DFT results

Si₀.₅Ge₀.₅(100)-(2×1) with one H on each dimer atom, then O added at 0.8 per nm², recoil ejection of SiO from the surface, 10.31 eV recoil along the outward surface normal applied to SiO as a unit, bridging ligands included, 3 Si-Ge and 1 O-Si surface bonds, Si 2.83 Å beneath the topmost atom, 1.22 nm² supercell, T = 0 K, single MD trajectory by r²SCAN molecular dynamics -> backward pull on the SiO unit 87.3 fs into the trajectory 0.18 eV/Å, backward pull on the SiO unit 105.3 fs into the trajectory 0.30 eV/Å, backward pull on the SiO unit 123.3 fs into the trajectory 0.22 eV/Å, backward pull on the SiO unit 142.8 fs into the trajectory 0.02 eV/Å, backward pull on the SiO unit 162.3 fs into the trajectory 0.03 eV/Å